Calculated properties

We ran r²SCAN+U on Cu4FeTiO6 (P1) and found that its spin-spiral energy gain over the lowest collinear state is 0.0 meV per magnetic atom, its relative reduction in the energy cost of a spin twist due to competing magnetic couplings is 10 %, its canting angle from collinear alignment of the spin spiral's closest spins that rotate relative to each other is 0.00 ° and its twist rate of the spin spiral is 0 ° per nm. We ran r²SCAN on Nb6Fe7Al16 (Fm-3m) and found that its bulk modulus B0 is 140 GPa. When Ge2SiS6 (R-3m) is calculated with r²SCAN+rVV10, the formation energy is -0.40 eV/atom. When Zr5TiN2 (P2/m) is calculated with r²SCAN, the magnetization M is 0.00 μB/atom.